| Formula | Symmetry | System | Theory | Remark | Result |
|---|---|---|---|---|---|
| Zn3WS6 | Fm-3m, no. 225 | - | LDA | doubtful | density of states within about 0.2 eV of the Fermi level 0.836 states/eV per atom |
| SnSi2 | Fm-3m, no. 225 | - | rev-vdW-DF2 | - | density of states within about 0.2 eV of the Fermi level 0.619 states/eV per atom; mean Fermi velocity 10.35 10⁵ m/s |
| FePSe3 | R-3, no. 148 | (0001) plane strained biaxially by -1% | PBE+D3(BJ) | doubtful | density of states within about 0.2 eV of the Fermi level 0.471 states/eV per atom; energy relative to the unstrained cell 1.331 meV/atom; mean in-plane stress, positive in tension -1.483 GPa |
| Re3Fe3Ni2 | Amm2, no. 38 | - | PBE | - | density of states within about 0.2 eV of the Fermi level 0.913 states/eV per atom; spin polarisation near the Fermi level 21.63 %; largest spin moment on one atom 1.828 μB |
| CuMg | Pm-3m | - | PBEsol | - | density of states within about 0.2 eV of the Fermi level 0.296 states/eV per atom; mean Fermi velocity 11.62 10⁵ m/s |
| ZrSnTe4 | P3m1, no. 156 | same cell size and shape as TiSnTe4 | LDA | - | density of states within about 0.2 eV of the Fermi level 0.472 states/eV per atom |
| VTiCN | P4/mmm, no. 123 | - | PW91 | - | density of states within about 0.2 eV of the Fermi level 0.539 states/eV per atom; mean Fermi velocity 4.861 10⁵ m/s |
| TiCrCSi | R3m, no. 160 | - | AM05 | - | density of states within about 0.2 eV of the Fermi level 0.964 states/eV per atom; mean Fermi velocity 2.298 10⁵ m/s |